Simulation summary

Co in P63/mmc, (30-32) surface, unreconstructed, terrace ending in a close pair of planes, vicinal to (10-11), lowest-energy edge termination in PBEsol, whose least coordinated atom is Co with 8 neighbours by RPBE on rescaled PBEsol geometries (remark: not checked against measurements) => work function 4.56 eV; vs experiment: Co (phase not stated): work function 5 eV (clean surface in vacuum)
Cu in Fm-3m, No. 225, (111) cleavage with In replacing Cu atoms at the fracture plane, indium sheet of 18.09 atoms per nm², i.e. 1 per primitive 1×1 cell, uncharged cell, split between atomic planes separated by 2.06 Å, surface then relaxed with the indium on it by r²SCAN => work function (of the face with In) 3.15 eV